When ZnAs₂F₁₂ [P1̄, #2] is calculated with optB88-vdW, the electron effective mass is 0.76 electron masses.

When ordered Mg₀.₅Cd₀.₅S₀.₅Te₀.₂₅Se₀.₂₅ [P4/mmm, #123] is calculated with MS-B86bl, the calculated band gap is 0.00 eV.

When VOBr₃ [Aem2, #39] is calculated with HSE06+D3 (remark: doubtful), the electron effective mass is 4.07 electron masses.

We ran r2SCAN+D4 on ordered In₀.₈Ga₀.₂N [I4̄, #82] ((001)-plane biaxial strain: +2.4%) and found that its volume is 14.7 Å³ per atom.